First-principles data

| Compound | Case | Functional | Remark | Result |
|---|---|---|---|---|
| silanol-terminated SiO$_2$ (α-cristobalite, (101) face) with 4.9 single ≡Si–OH sites per nm² | N atom (in C6H6N; bonded to H and C, and to Si of the surface) of the adsorbed product of the step OH* + aniline → NHPh* + H2O, surface concentration Γ = 0.61 nm⁻² | PBEsol ΔSCF on r2SCAN+rVV10 geometries | its lab check passed, but had no case like this; the product may have lower forms | N 1s XPS peak position on a binding-energy scale zeroed at the adsorbate-free surface's vacuum level and calibrated with one measured line 404.39 eV |
| (0001) surface of β-Si$_3$N$_4$ with NH$_2$ and NH coverages of 6.0 and 6.0 nm⁻² | N atom (in H7HfIN3Si; bonded to 2 H and Hf; accepting an H bond from N; one of 2 alike) of the adsorbed product of the step Hf-N-H* + SiH2I2 → Hf-N-SiH2I* + HI (earlier: HfCl4 binds at N-H and loses Cl as HCl, then NH3 replaces the grafted group's Cl with NH2, releasing HCl (three times)), surface concentration Γ = 0.67 nm⁻² | r2SCAN ΔSCF on r2SCAN+rVV10 geometries | its lab check passed, but had no case like this; the product may have lower forms | N 1s XPS peak position on a binding-energy scale zeroed at the adsorbate-free surface's vacuum level and calibrated with one measured line 400.78 eV; N 1s core-level shift with respect to the substrate line 0.36 eV; initial-state contribution to the N 1s core-level shift relative to the substrate peak -0.30 eV; final-state (screening) contribution to the N 1s binding energy shift from the substrate line 0.66 eV |